Task: estimate the DFT (r2SCAN) result for Lu2Sc4WN8(001) surface (P-4m2, tetragonal).
Answer: surface energy 0.49 J m⁻²